When the AsF + O⁻ channel of DEA to gaseous AsOF is calculated with ωB97M-V//ωB97X-D3(BJ) (remark: not checked against measurements), the 0 K thermochemical threshold energy is 4.00 eV. We ran ωB97M-V//ωB97X-D3(BJ) on the gas-phase dissociative electron attachment e⁻ + TeMe(vinyl) → Te(vinyl)⁻ + CH3 (remark: not checked against measurements) and found that its 0 K thermochemical threshold energy is 0.31 eV. We ran B2GP-PLYP-D3(BJ)//ωB97X-D3(BJ) on the gas-phase dissociative ionization e⁻ + BH2F → BHF⁺ + H + 2 e⁻ (remark: not checked against measurements) and found that its 0 K thermochemical threshold energy is 12.31 eV. We ran ωB97M-V//ωB97X-D3(BJ) on the gas-phase dissociative electron attachment e⁻ + SiH2Et → SiH2⁻ + C2H5 (remark: not checked against measurements) and found that its 0 K thermochemical threshold energy is 1.50 eV. We ran ωB97M-V//ωB97X-D3(BJ) on the BBr + Cl⁺ + 2e⁻ channel in the electron ionization of gas-phase BClBr (remark: not checked against measurements) and found that its 0 K thermochemical threshold energy is 16.47 eV. When the gas-phase DEA reaction WO₂H₂ + e⁻ → W(O)H₂⁻ + O is calculated with r2SCAN-D4//ωB97X-D3(BJ) (remark: not checked against measurements; a ground state's spin is unsure), the 0 K thermochemical threshold energy is 6.42 eV. We ran PBE0-D3(BJ)//ωB97X-D3(BJ) on the gas-phase dissociative electron attachment e⁻ + AlCl3(PMe3) → AlCl3⁻ + PMe3 (remark: not checked against measurements) and found that its 0 K thermochemical threshold energy is 0.26 eV. We ran r2SCAN-D4//ωB97X-D3(BJ) on the gas-phase dissociative electron attachment e⁻ + ZnH(OMe) → Zn(OMe) + H⁻ (remark: not checked against measurements) and found that its 0 K thermochemical threshold energy is 2.68 eV. When the reaction SF₃Cl(g) + e⁻ → SF₂Cl⁺(g) + F(g) + 2e⁻ is calculated with CCSD(T)//ωB97X-D3(BJ) (remark: not checked against measurements), the 0 K thermochemical threshold energy is 11.82 eV. When the gas-phase dissociative electron attachment e⁻ + CuCp(N2) → CuCp⁻ + N2 is calculated with ωB97M-V//ωB97X-D3(BJ) (remark: not checked against measurements; a structure keeps a stray imaginary mode), the 0 K thermochemical threshold energy is 0.21 eV. When the gas-phase ion-pair formation e⁻ + SeMe(iPr) → SeMe⁻ + iPr⁺ + e⁻ is calculated with CCSD(T)//ωB97X-D3(BJ) (remark: not checked against measurements), the 0 K thermochemical threshold energy is 8.25 eV. We ran r2SCAN-D4//ωB97X-D3(BJ) on the gas-phase dissociative electron attachment e⁻ + SiF(OMe)2 → Si(OMe)2 + F⁻ (remark: not checked against measurements) and found that its 0 K thermochemical threshold energy is 1.49 eV. When the gas-phase dissociative electron attachment e⁻ + BHI → BI + H⁻ is calculated with ωB97M-V//ωB97X-D3(BJ) (remark: not checked against measurements), the 0 K thermochemical threshold energy is 2.09 eV. We ran CCSD(T)//ωB97X-D3(BJ) on the gas-phase DEA reaction SiCl₂Br + e⁻ → SiCl₂⁻ + Br (remark: not checked against measurements) and found that its 0 K thermochemical threshold energy is 0.90 eV. When the gas-phase dissociative ionization e⁻ + SiF3(NEtMe) → SiF3 + NEtMe⁺ (rearranged) + 2 e⁻ is calculated with ωB97M-V//ωB97X-D3(BJ) (remark: not checked against measurements), the 0 K thermochemical threshold energy is 9.75 eV. We ran PBE0-D3(BJ)//ωB97X-D3(BJ) on the reaction BH₂(g) + e⁻ → BH⁺(g) + H(g) + 2e⁻ (remark: not checked against measurements) and found that its 0 K thermochemical threshold energy is 13.25 eV. When the gas-phase dissociative ionization e⁻ + AlH2(AsH3) → AlH(AsH3) + H⁺ + 2 e⁻ is calculated with r2SCAN-D4//ωB97X-D3(BJ) (remark: not checked against measurements), the 0 K thermochemical threshold energy is 16.18 eV. When the gas-phase dissociative ionization e⁻ + HfMe → Hf⁺ + CH3 + 2 e⁻ is calculated with B2GP-PLYP-D3(BJ)//ωB97X-D3(BJ) (remark: not checked against measurements; an atom's spin-orbit lowering may be too small), the 0 K thermochemical threshold energy is 9.43 eV. We ran ωB97M-V//ωB97X-D3(BJ) on the SeOF₃ + F⁻ channel of DEA to gaseous SeOF₄ (remark: not checked against measurements) and found that its 0 K thermochemical threshold energy is -0.32 eV. We ran r2SCAN-D4//ωB97X-D3(BJ) on the gas-phase dissociative electron attachment e⁻ + AlMe → Al⁻ + CH3 (remark: not checked against measurements) and found that its 0 K thermochemical threshold energy is 2.22 eV. We ran B2GP-PLYP-D3(BJ)//ωB97X-D3(BJ) on the gas-phase dissociative ionization e⁻ + ZrCl4(NH3) → ZrCl4 + NH3⁺ + 2 e⁻ (remark: not checked against measurements) and found that its 0 K thermochemical threshold energy is 11.01 eV. When the PBr₂ + H⁺ + 2e⁻ channel in the electron ionization of gas-phase PHBr₂ is calculated with B2GP-PLYP-D3(BJ)//ωB97X-D3(BJ) (remark: not checked against measurements), the 0 K thermochemical threshold energy is 16.52 eV. When the gas-phase dissociative ionization e⁻ + InBr3(SMe2) → InBr3⁺ + Me2S + 2 e⁻ is calculated with PBE0-D3(BJ)//ωB97X-D3(BJ) (remark: not checked against measurements), the 0 K thermochemical threshold energy is 11.15 eV. When dissociative electron capture by GeCl(NH₂) in the gas phase giving GeCl + NH₂⁻ is calculated with CCSD(T)//ωB97X-D3(BJ) (remark: not checked against measurements), the 0 K thermochemical threshold energy is 3.06 eV. We ran ωB97M-V//ωB97X-D3(BJ) on the gas-phase dissociative electron attachment e⁻ + GeMeCl3 → GeMeCl2⁻ + Cl (remark: not checked against measurements) and found that its 0 K thermochemical threshold energy is 1.10 eV. When the AsO(OH) + O⁺ + 2e⁻ channel in the electron ionization of gas-phase AsO₂(OH) is calculated with r2SCAN-D4//ωB97X-D3(BJ) (remark: not checked against measurements), the 0 K thermochemical threshold energy is 16.69 eV. We ran B2GP-PLYP-D3(BJ)//ωB97X-D3(BJ) on the gas-phase dissociative electron attachment e⁻ + AsH2(SiH3) → AsH(SiH3) + H⁻ (remark: not checked against measurements) and found that its 0 K thermochemical threshold energy is 2.51 eV. We ran ωB97M-V//ωB97X-D3(BJ) on the gas-phase dissociative electron attachment e⁻ + Sn(OMe) → Sn⁻ + OCH3 (remark: not checked against measurements) and found that its 0 K thermochemical threshold energy is 1.97 eV. When the gas-phase dissociative ionization e⁻ + MoO2Cl2(NMe3) → MoOCl2(NMe3) + O⁺ + 2 e⁻ is calculated with ωB97M-V//ωB97X-D3(BJ) (remark: not checked against measurements; a ground state's spin is unsure), the 0 K thermochemical threshold energy is 19.03 eV. We ran ωB97M-V//ωB97X-D3(BJ) on the gas-phase dissociative electron attachment e⁻ + ZnEt2(NHMe2) → ZnEt(NHMe2)⁻ (as loosely held pieces) + C2H5 (remark: not checked against measurements) and found that its 0 K thermochemical threshold energy is 2.24 eV. When the gas-phase dissociative ionization e⁻ + YBr2(NH2) → YBr(NH2)⁺ + Br + 2 e⁻ is calculated with ωB97M-V//ωB97X-D3(BJ) (remark: not checked against measurements), the 0 K thermochemical threshold energy is 10.70 eV. We ran PBE0-D3(BJ)//ωB97X-D3(BJ) on the electron-impact fragmentation of CuO₂ gas into the cation CuO⁺ and the atomic anion O⁻ (remark: not checked against measurements; the double hybrid and the other functionals disagree; a ground state's spin is unsure) and found that its 0 K thermochemical threshold energy is 10.63 eV.